DFT results

r²SCAN gives CsLuSe2 in No. 164 a volumetric mass density of 6.113 g/cm³, a mean NN distance of 3.039 Å, an a of 4.147 Å, a lattice constant c of 8.497 Å and a Lu-site bond length averaged over the 6 nearest neighbours of 2.847 Å.
HSE06 predicts that Be2Zn3Se3Te2 in No. 160 has a volumetric mass density of 5.124 g/cm³, a mean NN distance of 2.396 Å, an a of 4.011 Å, a lattice constant c of 49.27 Å and a Be-site bond length averaged over the 4 nearest neighbours of 2.399 Å.
HSE06 gives Sr2SnO3Se in Ama2 a volumetric mass density of 4.823 g/cm³, a mean NN distance of 2.185 Å, an a of 8.273 Å, a lattice parameter b of 10.82 Å, a lattice constant c of 6.475 Å and an average distance from the O site to its first coordination shell of 1.962 Å.
r²SCAN predicts that K2ThPbSeS3 in No. 6 has a volumetric mass density of 4.873 g/cm³, a mean NN distance of 2.937 Å, an a of 7.458 Å, a lattice parameter b of 4.296 Å, a lattice constant c of 7.764 Å and a β angle of the conventional unit cell of 108.4 °.
r²SCAN gives Mn2SiMoC4 in No. 156 a volumetric mass density of 5.128 g/cm³, a mean NN distance of 1.933 Å, an a of 3.150 Å, a lattice constant c of 10.63 Å and a Mn-site bond length averaged over the 4 nearest neighbours of 1.952 Å.
GGA-PBEsol predicts that NiAl in Pmmn has a volumetric mass density of 5.835 g/cm³, a mean NN distance of 2.442 Å, an a of 2.698 Å, a lattice parameter b of 3.589 Å, a lattice constant c of 5.036 Å and an Al-site bond length averaged over the 6 nearest neighbours of 2.468 Å. Experimentally, NiAl (Pm-3m) has a density of 5.86 g/cm³.
rVV10 gives Sn2GaSbS5 in R3m a volumetric mass density of 4.420 g/cm³, a mean NN distance of 2.638 Å, an a of 3.874 Å, a lattice constant c of 51.09 Å and a Ga-site bond length averaged over the 6 nearest neighbours of 2.618 Å.
GGA-PBEsol predicts that SrLaFe in No. 63 has a volumetric mass density of 4.970 g/cm³, a mean NN distance of 3.011 Å, an a of 4.033 Å, a lattice parameter b of 24.09 Å, a lattice constant c of 3.885 Å and a Fe-site bond length averaged over the 2 nearest neighbours of 2.221 Å.